DFT results

DFT-r2SCAN predicts that Ca$_{2}$ScRh$_{7}$As$_{3}$ (space group I$\bar{4}$m2, #119) has a 3d orbital population per Sc atom (occupied states) of 1.7, a mean energy of the filled scandium 3d states measured from the Fermi level of -2.32 eV, a 4d orbital population per Rh atom (occupied states) of 8.4, a mean energy of the filled rhodium 4d states measured from the Fermi level of -2.38 eV, a 4s orbital population per As atom (occupied states) of 1.6 and a mean energy of the filled arsenic 4s states measured from the Fermi level of -12.05 eV.

DFT-r2SCAN gives ZrCoRhAl (space group F$\bar{4}$3m, #216) a 4d orbital population per Zr atom (occupied states) of 3.1, a mean energy of the filled zirconium 4d states measured from the Fermi level of -2.89 eV, a 3d orbital population per Co atom (occupied states) of 7.8, a mean energy of the filled cobalt 3d states measured from the Fermi level of -2.16 eV, a 4d orbital population per Rh atom (occupied states) of 8.3 and a mean energy of the filled rhodium 4d states measured from the Fermi level of -3.17 eV.

DFT-r2SCAN predicts that ScGaAl (space group P$\bar{6}$m2, #187) has a 3p orbital population per Al atom (occupied states) of 2.2 and a mean energy of the filled aluminum 3p states measured from the Fermi level of -3.57 eV.

DFT-r2SCAN predicts that Ti5ZnGa3 (space group P63/mcm) has a 3d orbital population per Ti atom (occupied states) of 3.0, a mean energy of the filled titanium 3d states measured from the Fermi level of -1.34 eV, a 3d orbital population per Zn atom (occupied states) of 9.9, a mean energy of the filled zinc 3d states measured from the Fermi level of -7.56 eV, a 4s orbital population per Ga atom (occupied states) of 1.2 and a mean energy of the filled gallium 4s states measured from the Fermi level of -6.66 eV.

r2SCAN+rVV10 predicts that EuBiSb (space group Cmcm) has a 5d orbital population per Eu atom (occupied states) of 1.8, a 4f orbital population per Eu atom (occupied states) of 6.8, a mean energy of the filled europium 4f states measured from the Fermi level of -0.44 eV, a 6s orbital population per Bi atom (occupied states) of 1.7, a mean energy of the filled bismuth 6s states measured from the Fermi level of -10.79 eV and a 6p orbital population per Bi atom (occupied states) of 3.2.

r2SCAN+rVV10 predicts that Tl$_{2}$InCl$_{5}$ (space group C2/c, #15) has a 6s orbital population per Tl atom (occupied states) of 1.9, an occupied Tl 6s band centre relative to the VBM of -2.72 eV, a 6p orbital population per Tl atom (occupied states) of 0.7, a 5s orbital population per In atom (occupied states) of 0.8, an occupied In 5s band centre relative to the VBM of -6.38 eV and a 5p orbital population per In atom (occupied states) of 1.4.

DFT-r2SCAN predicts that Zr$_{3}$PdPt$_{2}$In$_{3}$ (space group P$\bar{6}$2m, #189) has a 5s orbital population per In atom (occupied states) of 1.1, a mean energy of the filled indium 5s states measured from the Fermi level of -6.63 eV, a 5p orbital population per In atom (occupied states) of 2.4 and a mean energy of the filled indium 5p states measured from the Fermi level of -3.20 eV.

r2SCAN+rVV10 predicts that Ba$_{4}$SbSe$_{2}$ (space group I4$_{1}$/amd, #141) has a 5p orbital population per Ba atom (occupied states) of 6.0, a mean energy of the filled barium 5p states measured from the Fermi level of -14.66 eV, a 5s orbital population per Sb atom (occupied states) of 1.8, a mean energy of the filled antimony 5s states measured from the Fermi level of -9.00 eV, a 5p orbital population per Sb atom (occupied states) of 4.9 and a mean energy of the filled antimony 5p states measured from the Fermi level of -2.15 eV.

DFT-r2SCAN gives Zr6RhP2 (space group P-62m) a 4d orbital population per Zr atom (occupied states) of 3.1, a mean energy of the filled zirconium 4d states measured from the Fermi level of -1.89 eV, a 4d orbital population per Rh atom (occupied states) of 8.2, a mean energy of the filled rhodium 4d states measured from the Fermi level of -3.41 eV, a 3p orbital population per P atom (occupied states) of 3.8 and a mean energy of the filled phosphorus 3p states measured from the Fermi level of -3.85 eV.

DFT-r2SCAN gives Hf$_{2}$GaN (space group R3m, #160) a 2p orbital population per N atom (occupied states) of 4.0 and a mean energy of the filled nitrogen 2p states measured from the Fermi level of -5.76 eV.

DFT-r2SCAN gives CsK2CdH5 (space group I4/mcm) a 5p orbital population per Cs atom (occupied states) of 6.0, an occupied Cs 5p band centre relative to the VBM of -8.02 eV, a 3p orbital population per K atom (occupied states) of 6.0, an occupied K 3p band centre relative to the VBM of -13.68 eV, a 4d orbital population per Cd atom (occupied states) of 10 and an occupied Cd 4d band centre relative to the VBM of -7.66 eV.

DFT-r2SCAN predicts that Zn3In2O6 (space group R3m) has a 2p orbital population per O atom (occupied states) of 5.1 and an occupied O 2p band centre relative to the VBM of -2.62 eV.

r2SCAN+rVV10 gives Ca2AuSb (space group Amm2) a 5d orbital population per Au atom (occupied states) of 9.8, a mean energy of the filled gold 5d states measured from the Fermi level of -4.34 eV, a 5s orbital population per Sb atom (occupied states) of 1.8, a mean energy of the filled antimony 5s states measured from the Fermi level of -8.95 eV, a 5p orbital population per Sb atom (occupied states) of 4.8 and a mean energy of the filled antimony 5p states measured from the Fermi level of -1.89 eV.

r2SCAN+rVV10 gives Y$_{8}$GaTe$_{4}$Se$_{3}$ (space group R$\bar{3}$m, #166) a 5s orbital population per Te atom (occupied states) of 1.6, a mean energy of the filled tellurium 5s states measured from the Fermi level of -12.60 eV, a 5p orbital population per Te atom (occupied states) of 4.6, a mean energy of the filled tellurium 5p states measured from the Fermi level of -4.20 eV, a 4p orbital population per Se atom (occupied states) of 4.6 and a mean energy of the filled selenium 4p states measured from the Fermi level of -5.18 eV.

DFT-r2SCAN predicts that ZrO$_{2}$ (zirconium(IV) oxide) (space group C2/m, #12) has a 4d orbital population per Zr atom (occupied states) of 1.7, an occupied Zr 4d band centre relative to the VBM of -2.61 eV, a 2p orbital population per O atom (occupied states) of 4.9 and an occupied O 2p band centre relative to the VBM of -1.71 eV.

DFT-r2SCAN gives Sr2ZnO2BrCl (space group I4mm) a 3d orbital population per Zn atom (occupied states) of 9.9, an occupied Zn 3d band centre relative to the VBM of -6.20 eV, a 2p orbital population per O atom (occupied states) of 5.4, an occupied O 2p band centre relative to the VBM of -2.97 eV, a 4p orbital population per Br atom (occupied states) of 5.7 and an occupied Br 4p band centre relative to the VBM of -3.79 eV.

DFT-r2SCAN predicts that Ba$_{2}$Cu$_{3}$ZnGe$_{4}$ (space group P$\bar{4}$m2, #115) has a 5p orbital population per Ba atom (occupied states) of 6.0, a mean energy of the filled barium 5p states measured from the Fermi level of -13.08 eV, a 3d orbital population per Cu atom (occupied states) of 9.7, a mean energy of the filled copper 3d states measured from the Fermi level of -3.07 eV, a 3d orbital population per Zn atom (occupied states) of 10 and a mean energy of the filled zinc 3d states measured from the Fermi level of -7.30 eV.

r2SCAN+rVV10 predicts that C10H9N3O4 (space group P-1) has a 2p orbital population per N atom (occupied states) of 2.8 and an occupied N 2p band centre relative to the VBM of -5.80 eV.

DFT-r2SCAN predicts that NiPd2Pt (space group P4/mmm) has a 3d orbital population per Ni atom (occupied states) of 8.7, a mean energy of the filled nickel 3d states measured from the Fermi level of -1.96 eV, a 4d orbital population per Pd atom (occupied states) of 9.3, a mean energy of the filled palladium 4d states measured from the Fermi level of -3.05 eV, a 5d orbital population per Pt atom (occupied states) of 9.0 and a mean energy of the filled platinum 5d states measured from the Fermi level of -3.24 eV.

DFT-r2SCAN predicts that Rb2Tl2PtO6 (space group C2/m) has a 4p orbital population per Rb atom (occupied states) of 5.9, an occupied Rb 4p band centre relative to the VBM of -10.48 eV, a 6s orbital population per Tl atom (occupied states) of 0.9, an occupied Tl 6s band centre relative to the VBM of -5.20 eV, a 6p orbital population per Tl atom (occupied states) of 0.7 and an occupied Tl 6p band centre relative to the VBM of -3.41 eV.

r2SCAN+rVV10 gives CuAsTe2 (space group Pnma) a 4s orbital population per As atom (occupied states) of 1.9, an occupied As 4s band centre relative to the VBM of -11.00 eV, a 4p orbital population per As atom (occupied states) of 3.1, an occupied As 4p band centre relative to the VBM of -3.93 eV, a 3d orbital population per Cu atom (occupied states) of 9.8 and an occupied Cu 3d band centre relative to the VBM of -2.64 eV.

DFT-r2SCAN predicts that NaGaH$_{4}$ (sodium tetrahydridogallate) (space group Cmcm, #63) has a 4s orbital population per Ga atom (occupied states) of 0.9, an occupied Ga 4s band centre relative to the VBM of -5.52 eV, a 4p orbital population per Ga atom (occupied states) of 2.1, an occupied Ga 4p band centre relative to the VBM of -1.00 eV, a 1s orbital population per H atom (occupied states) of 1.2 and an occupied H 1s band centre relative to the VBM of -1.62 eV.

DFT-r2SCAN gives rhombohedral alite (C3S) a 3p orbital population per Si atom (occupied states) of 0.9, an occupied Si 3p band centre relative to the VBM of -4.47 eV, a 2p orbital population per O atom (occupied states) of 5.3 and an occupied O 2p band centre relative to the VBM of -2.55 eV.

r2SCAN+rVV10 predicts that Sc$_{4}$BBr$_{6}$ (space group Pbam, #55) has a 3d orbital population per Sc atom (occupied states) of 1.7, a mean energy of the filled scandium 3d states measured from the Fermi level of -3.05 eV, a 2p orbital population per B atom (occupied states) of 2.9, a mean energy of the filled boron 2p states measured from the Fermi level of -1.58 eV, a 4p orbital population per Br atom (occupied states) of 5.4 and a mean energy of the filled bromine 4p states measured from the Fermi level of -4.86 eV.